DFT results

Within r²SCAN+rVV10 with HSE06 band edges, a P6/mmm HfB2(10-11) contact to I-42d AgInS2(101) (remark: this method failed a lab check: a barrier's change between two metals on one substrate) is found to have an electron Schottky barrier of 0.137 eV and a hole Schottky barrier of 1.32 eV.

Cmc2_1 Ge2ON2(100) on top of R-3 CaPdF6(01-12) was studied in r²SCAN+rVV10, where its separation work equals 1.70 J m⁻², its shortest film–substrate distance equals 1.85 Å and its dipole-induced potential shift at the interface equals 2.15 eV.

Fm-3m LiF(100) on a Fd-3m Ge(100) substrate was studied in r²SCAN+rVV10 with HSE06 band edges, where its ΔEv (LiF relative to Ge) equals -5.83 eV and its ΔEc (LiF relative to Ge) equals 5.35 eV.

Within r²SCAN+rVV10, Fm-3m K2PtCl6(100) on top of I-42d CuInSe2(110), fit 2 is found to have a separation work of 0.217 J m⁻², a shortest film–substrate distance of 2.59 Å and a dipole-induced potential shift at the interface of -1.32 eV.

Within r²SCAN with HSE06 band edges, Be on ZnS(110) (remark: this method failed a lab check: a barrier's change between two contacts on one III–V crystal; this method failed a lab check: a barrier's change between two nitrides or other such compounds on Si or Ge) is found to have an electron Schottky barrier of 1.03 eV and a hole Schottky barrier of 2.32 eV.

Within a dielectric-dependent hybrid with spin–orbit coupling, the β-Al0.25In0.25Ga1.5O3/β-Al0.75In0.5Ga0.75O3 heterojunction on β-Al0.75In0.5Ga0.75O3(001) is found to have a ΔEc (β-Al0.75In0.5Ga0.75O3 relative to β-Al0.25In0.25Ga1.5O3) of 0.0983 eV, a theoretical Eg(β-Al0.25In0.25Ga1.5O3) of 4.85 eV and a theoretical Eg(β-Al0.75In0.5Ga0.75O3) of 4.94 eV.

a BiOI/SnSe2 van der Waals heterostructure was studied in r²SCAN+rVV10, where its interlayer binding energy equals 11.7 meV/Å^2, its interlayer spacing equals 3.64 Å and its interface dipole (ID) equals -0.0658 eV.

Within r²SCAN+rVV10 with HSE06 band edges, 1L-MoTe2 contacted by Rh(111) (remark: this method failed a lab check: a barrier's change between two contacts, against spectra) is found to have an electron Schottky barrier of 0.802 eV and a hole Schottky barrier of 0.574 eV.

Within r²SCAN+rVV10 with HSE06 band edges, a Fm-3m Ag(100) contact to Fm-3m CaTe(100) (remark: this method failed a lab check: a barrier's change between two metals on one substrate) is found to have an electron Schottky barrier of 0.664 eV and a hole Schottky barrier of 1.36 eV.

F-43m GaP(110) on top of P4_2/m PdS(110) was studied in r²SCAN+rVV10, where its separation work equals 0.958 J m⁻², its shortest film–substrate distance equals 2.11 Å and its dipole-induced potential shift at the interface equals -0.708 eV.

Within r²SCAN+rVV10, Pm-3m LaZn(100) on top of Fm-3m NaH(100), fit 2 (remark: this method failed a lab check: work of separation) is found to have a separation work of 0.799 J m⁻².

Within r²SCAN+rVV10 with HSE06 band edges, Pnma YScO3(001) on I-42d CuInSe2(110) is found to have a ΔEv (YScO3 relative to CuInSe2) of -2.26 eV and a ΔEc (YScO3 relative to CuInSe2) of 3.30 eV.

Within r²SCAN+rVV10, Pmmn Ag3Sn(001) on top of Pna2_1 BeSiN2(100) is found to have a shortest film–substrate distance of 2.15 Å and a dipole-induced potential shift at the interface of -0.0448 eV.

Cr(110) on LiTaO3(11−20) (lithium niobate structure) was studied in r²SCAN+rVV10, where its interfacial separation equals 1.36 Å.

YSc0.25In0.75O3/Ba0.5Sr0.5TiO3 on Ba0.5Sr0.5TiO3(001) was studied in a dielectric-dependent hybrid with spin–orbit coupling (remark: this method failed a lab check: barrier for electrons), where its ΔEc (Ba0.5Sr0.5TiO3 relative to YSc0.25In0.75O3) equals -1.99 eV.

F-43m GaAs(111)B on top of Pnma PbBr2(001) was studied in r²SCAN+rVV10, where its separation work equals 0.262 J m⁻², its shortest film–substrate distance equals 2.36 Å and its dipole-induced potential shift at the interface equals 0.0840 eV.

Within r²SCAN+rVV10, R-3m Bi(0001) on top of R3m InSe(0001) (remark: this method failed a lab check: work of separation) is found to have a separation work of 0.254 J m⁻².

Within HSE06 with spin–orbit coupling, the InxGa1−xP (x = 0.4375)/GaAs1−xPx (x = 0.25) heterojunction on GaAs(001) is found to have a ΔEc (GaAs0.75P0.25 relative to In0.4375Ga0.5625P) of -0.0585 eV, a ΔEv (In0.4375Ga0.5625P relative to GaAs0.75P0.25) of -0.390 eV, a theoretical Eg(In0.4375Ga0.5625P) of 1.95 eV and a theoretical Eg(GaAs0.75P0.25) of 1.51 eV.

the Au(001)/SrO-ended cubic perovskite-type SrTiO3(001) interface was studied in r²SCAN+rVV10 with HSE06 band edges, where its electron Schottky barrier equals 1.85 eV.

Within r²SCAN+rVV10, Pm-3m VIr3(100) on Amm2 BaTiO3(010) (remark: this method failed a lab check: work of separation) is found to have a separation work of 2.03 J m⁻².

Within r²SCAN+rVV10 with HSE06 band edges, Amm2 BaTiO3(010) on an I-42d CuAlS2(101) substrate is found to have a ΔEv (BaTiO3 relative to CuAlS2) of -2.71 eV and a ΔEc (BaTiO3 relative to CuAlS2) of -2.33 eV.

Zr3Ti2CuBi3 (P63/mcm) was studied in r²SCAN+rVV10, where its ρ equals 9.56 g/cm³, its energy relative to competing phases equals -3 meV per atom, its cohesive energy of the solid equals 4.81 eV/atom and its density of states at the Fermi level equals 0.47 per eV per atom.

Within r2SCAN, Ni2 Pd13 (P-1, #2) is found to have a maximum local magnetic moment of 1.26 μ_B, a μ0M of 0.36 T, a spin polarization ratio at the Fermi energy (absolute value) of 72 % and a magnetic energy difference ΔE = E_other − EFM (lowest-energy other order) of 68 meV per magnetic atom.

the Ba(110)/ζ-Fe2N-type Mo2C(111) interface was studied in r²SCAN+rVV10, where its ideal work of separation (W_sep) equals 1.95 J m⁻², its adhesion energy Wad (capped at twice the metal's surface energy) equals 0.798 J m⁻², its contact angle θ equals 0 ° and its interfacial separation equals 1.82 Å.

Sn on InAlP2(001) was studied in r2SCAN, where its interfacial energy σ equals 0.436 J m⁻².

P6/mmm LaZn5(0001) on R-3c LaAlO3(0001) was studied in r²SCAN+rVV10 with HSE06 band edges (remark: this method failed a lab check: a barrier's change between two metals on one substrate), where its electron Schottky barrier equals 1.67 eV and its hole Schottky barrier equals 3.58 eV.

Within r²SCAN+rVV10, P-3m1 PtSe2(0001) on Fm-3m MgSe(100) (remark: this method failed a lab check: work of separation) is found to have a separation work of 0.309 J m⁻².

Pn-3m Cu2O(110) on top of I-42d CuInSe2(101), fit 2 was studied in r²SCAN+rVV10, where its separation work equals 0.807 J m⁻², its shortest film–substrate distance equals 2.32 Å and its dipole-induced potential shift at the interface equals -0.333 eV.

Within r²SCAN+rVV10, the Ni(111)/Sr-ended orthorhombic perovskite-type SrSnO3(010) interface is found to have an interfacial separation of 2.41 Å.

Within r²SCAN+rVV10 with HSE06 band edges, I-42m Cu2ZnSiTe4(001) on R-3m RbErO2(0001) (remark: 4f levels left out) is found to have a ΔEv (Cu2ZnSiTe4 relative to RbErO2) of -0.269 eV and a ΔEc (Cu2ZnSiTe4 relative to RbErO2) of -4.48 eV.

1L-MoTe2 contacted by TiSe2 was studied in r²SCAN+rVV10, where its energy per unit area to separate the interface into unrelaxed slabs equals 0.331 J m⁻², its interfacial spacing equals 3.40 Å, its work function Φ of the contact equals 5.52 eV and its change in vacuum level upon adsorption of the 2D material equals -0.444 eV.

Ca2 Ni6 P5 (Pmmn, #59) was studied in r2SCAN, where its mass of Mg taken up in step 1 relative to initial sample mass equals 4.1 %.